Calculated properties

Calculations on O$_{19}$Sb$_6$Sr$_4$ (I23, cubic) (plane: (1 1 0), along: 1 -1 1) with r²SCAN+rVV10 yield an ideal shear stress τ$_{max}$ of 12.3 GPa and a shear strain at maximum shear stress of 25 %.